Crystal	Space group	System	Method	Remark	Result
triclinic Rb3ZnF6	P-1	in the unit cell of K3ZnF6	vdW-DF-C09	-	electronic density of states near the Fermi level (within about 0.2 eV) 0.757 states/eV per atom
CdZnGe2Sb4	I-4	-	DFT (LDA)	-	VRH shear modulus G 27.12 GPa; Hill Young's modulus EH 69.47 GPa; stiffness matrix element C11 78.28 GPa; stiffness matrix element C12 40.64 GPa; stiffness matrix element C13 40.42 GPa; stiffness matrix element C33 76.11 GPa
tetragonal RhNbO4	I4_1md	-	DFT (LDA)	-	calculated smallest direct gap 0.859 eV
Ag5InF8	I-4	-	SevenNet-0 (machine-learned potential)	-	bulk modulus K 61 GPa
La2RhAu	R3m	-	DFT-PBEsol	-	mean ρ0 × λ over crystal directions 28.08 10⁻¹⁶ Ω m²; product of resistivity and electron mean free path in the ab plane 27.42 10⁻¹⁶ Ω m²; c-axis resistivity–mean free path product 29.48 10⁻¹⁶ Ω m²; Poisson's ratio νH in the Hill approximation 0.361; longitudinal wave speed cL in a polycrystal 3.251 km/s; aggregate shear-wave velocity VS 1.515 km/s
GaAlNAs	Pmn21	-	PET-OMAD-S (machine-learned potential)	-	VRH shear modulus G 56.63 GPa; Hill Young's modulus EH 144.4 GPa; Poisson's ratio νH in the Hill approximation 0.275; hardness (Vickers, empirical estimate) 8.552 GPa; longitudinal wave speed cL in a polycrystal 6.055 km/s; aggregate shear-wave velocity VS 3.373 km/s
Y3AgAl3Ge2	P-62m	-	PET-MAD-S 1.6 (machine-learned potential)	-	lowest optical-branch frequency at the BZ center (negative for an imaginary mode) 89.82 1/cm
cubic LiHfIrGe	F-43m	-	DFT-PBEsol	-	lowest optical-branch frequency at the BZ center (negative for an imaginary mode) 165.1 1/cm; average κL at 300 K 12.69 W/mK; average lattice thermal conductivity of the isotopically pure crystal at 300 K 13.18 W/mK; ⟨ε∞⟩ 16.63; polarization-averaged long-wavelength refractive index 4.078; double refraction (ne − no) 0.000
tetragonal Ga2Se2Te	I4_1md	-2% uniaxial deformation along [001]	r²SCAN+D3(BJ)	-	calculated smallest direct gap 2.258 eV
BAl3P3As	Pmm2	-	SCAN	doubtful: it includes the strain energy of another functional's geometry	heat of formation -0.43 eV per atom
rhombohedral RbAuF6	R-3	-	DFT-PBEsol	-	static k value 5.6
rhombohedral FrFeF6	R-3m	in the unit cell of FrRuF6	HSE03	-	lowest optical-branch frequency at the BZ center (negative for an imaginary mode) 20.84 1/cm
orthorhombic ordered Mg0.25Cd0.75Se0.25Te0.75	Pmm2	-2% uniaxial deformation along [010]	DFT-PBEsol	-	calculated smallest direct gap 0.758 eV
triclinic Ti8Al2BiSb	P-1	-	DFT-PBEsol	-	longitudinal wave speed cL in a polycrystal 5.782 km/s; aggregate shear-wave velocity VS 3.228 km/s; Debye temperature from elastic constants 414.4 K
rhombohedral ordered Sc0.5Al0.5N	R-3m	at 10 gigapascals	DFT (LDA)	-	calculated bandgap 0.56 eV
Sc2PBi	P63/mmc	+1.5% biaxial strain in the (11-20) plane	DFT (r2SCAN)	-	electronic density of states near the Fermi level (within about 0.2 eV) 0.474 states/eV per atom; E_strain 4.070 meV atom⁻¹; average in-plane normal stress (+ tensile, − compressive) 1.746 GPa